First-principles data

Within r2SCAN+U, Sr2MnGaO5 in Fmmm is found to have a band gap pressure coefficient of 27.5 meV/GPa, a calculated V(dE_g/dV) of -3.31 eV, a calculated rate of change of the minimum vertical gap with the natural logarithm of volume of -6.38 eV, a slope of ln(magnetic moment) vs. ln(volume) of 0.25 and an incompressibility K of 121 GPa.
Within r2SCAN+U, ZnMnP2O7 in P-1 is found to have a band gap pressure coefficient of 26.4 meV/GPa, a calculated V(dE_g/dV) of -3.35 eV, a calculated rate of change of the minimum vertical gap with the natural logarithm of volume of -3.31 eV, a slope of ln(magnetic moment) vs. ln(volume) of 0.01 and an incompressibility K of 127 GPa.
Within r2SCAN, K4Bi2O5 in P-1 is found to have a band gap pressure coefficient of -7.8 meV/GPa, a calculated V(dE_g/dV) of 0.24 eV, a calculated rate of change of the minimum vertical gap with the natural logarithm of volume of 0.59 eV and an incompressibility K of 30.0 GPa.
Within r2SCAN, La2P3N7 in C2/c is found to have a band gap pressure coefficient of 7.1 meV/GPa, a calculated V(dE_g/dV) of -1.16 eV and an incompressibility K of 165 GPa.
LaO(NO3) (lanthanum oxide nitrate) in Pmmn was studied in r2SCAN, where its band gap pressure coefficient equals -40.6 meV/GPa, its calculated V(dE_g/dV) equals 3.06 eV, its calculated rate of change of the minimum vertical gap with the natural logarithm of volume equals 2.77 eV and its incompressibility K equals 75.4 GPa.
RbTh2(PO4)3 in C2/c was studied in r2SCAN, where its band gap pressure coefficient equals 43.1 meV/GPa, its calculated V(dE_g/dV) equals -4.07 eV, its calculated rate of change of the minimum vertical gap with the natural logarithm of volume equals -4.22 eV and its incompressibility K equals 94.5 GPa.
MnTa2O6 (manganese(II) tantalate) in P42/mnm was studied in r2SCAN+U, where its band gap pressure coefficient equals -29.0 meV/GPa, its calculated V(dE_g/dV) equals 5.67 eV, its calculated rate of change of the minimum vertical gap with the natural logarithm of volume equals 5.67 eV, its slope of ln(magnetic moment) vs. ln(volume) equals 0.12 and its incompressibility K equals 195 GPa.
NaFeF3 (sodium iron trifluoride) in Cmcm was studied in r2SCAN+U, where its band gap pressure coefficient equals 34.3 meV/GPa, its calculated V(dE_g/dV) equals -2.31 eV, its slope of ln(magnetic moment) vs. ln(volume) equals 0.02 and its incompressibility K equals 67.5 GPa.
RbGdSe2 in R-3m was studied in r2SCAN+rVV10, where its band gap pressure coefficient equals -52.8 meV/GPa, its calculated V(dE_g/dV) equals 2.13 eV, its calculated rate of change of the minimum vertical gap with the natural logarithm of volume equals 1.68 eV, its slope of ln(magnetic moment) vs. ln(volume) equals 0.01 and its incompressibility K equals 40.4 GPa.
Within r2SCAN, SrY2F8 in C2/m is found to have a band gap pressure coefficient of 26.6 meV/GPa, a calculated V(dE_g/dV) of -2.36 eV, a calculated rate of change of the minimum vertical gap with the natural logarithm of volume of -1.84 eV and an incompressibility K of 89.0 GPa.
CuZnGe2O6 in C2/c was studied in r2SCAN, where its band gap pressure coefficient equals -14.4 meV/GPa, its calculated V(dE_g/dV) equals 1.32 eV, its slope of ln(magnetic moment) vs. ln(volume) equals -0.06 and its incompressibility K equals 91.2 GPa.
Within r2SCAN+U, pyrochlore manganese pyroantimonate is found to have a band gap pressure coefficient of 31.7 meV/GPa, a calculated V(dE_g/dV) of -5.51 eV, a calculated rate of change of the minimum vertical gap with the natural logarithm of volume of -5.54 eV, a slope of ln(magnetic moment) vs. ln(volume) of 0.08 and an incompressibility K of 174 GPa.
Li3Pr2(BO3)3 in P21/c was studied in r2SCAN (remark: 4f levels left out), where its band gap pressure coefficient equals 24.5 meV/GPa, its calculated V(dE_g/dV) equals -2.56 eV, its calculated rate of change of the minimum vertical gap with the natural logarithm of volume equals -2.45 eV and its incompressibility K equals 104 GPa.
pyrochlore Hg2Ta2O7 was studied in r2SCAN, where its band gap pressure coefficient equals 20.7 meV/GPa, its calculated V(dE_g/dV) equals -3.67 eV, its calculated rate of change of the minimum vertical gap with the natural logarithm of volume equals -5.24 eV and its incompressibility K equals 177 GPa.
Within r2SCAN, VIrSn in F-43m is found to have a band gap pressure coefficient of -1.2 meV/GPa, a calculated V(dE_g/dV) of 0.21 eV, a calculated rate of change of the minimum vertical gap with the natural logarithm of volume of -1.18 eV and an incompressibility K of 180 GPa.
Within r2SCAN, AgCu2MgO2(SeO4)2 in P1 is found to have a band gap pressure coefficient of -16.1 meV/GPa, a calculated V(dE_g/dV) of 0.69 eV, a calculated rate of change of the minimum vertical gap with the natural logarithm of volume of 0.46 eV, a slope of ln(magnetic moment) vs. ln(volume) of 0.17 and an incompressibility K of 43.1 GPa.